Computed values

Compound & Symmetry & Case & Functional & Remark & Result \\
\hline
TaAu2 & I4/mmm & element: Au & PBEsol, harmonic & - & root-mean-square displacement of Au along one axis at 298 K by PBEsol 0.072 Å \\
KMg4As3 & P4/mmm & - & r2SCAN+rVV10 & - & energy above competing phases 29 meV/atom \\
PtI2 (platinum diiodide) & C2/m & temperature: 300, doping: 19 & DFT (r2SCAN) & - & conductivity mass with 10¹⁹ electrons per cm³ at 300 K 0.46 mₑ; complexity factor with 10¹⁹ electrons per cm³ at 300 K 6.4; peak power factor with electrons at 300 K for 10 fs along the best axis 39.0 μW/(cm K²); conductivity mass with 10¹⁹ holes per cm³ at 300 K 1.49 mₑ; complexity factor with 10¹⁹ holes per cm³ at 300 K 1.1; peak power factor with holes at 300 K for 10 fs along the best axis 23.4 μW/(cm K²) \\
SnB4O7 (tin tetraborate) & P21212 & - & hybrid DFT (HSE06) & - & computed least direct gap 5.03 eV \\
Ca8Si19O40F12 & P2 & - & DFT (r2SCAN) & - & static dielectric constant 5.3 \\
WMo2Te2O15 & P1 & - & hybrid DFT (HSE06) & - & density 5.77 g/cm³ \\
SrEr2Mg5 & P4/mmm & - & DFT (r2SCAN) & 4f moments left out; the magnetic order is undecided & largest atomic moment 0.19 μB; magnetisation 0.04 T; size of the spin polarisation at Fermi level 2 %; lead of parallel spins over the best other order 1 meV per magnetic atom \\
AlSI & Pca21 & - & r2SCAN+rVV10 & - & density 3.35 g/cm³; energy above competing phases -13 meV/atom; cohesive energy 3.80 eV/atom \\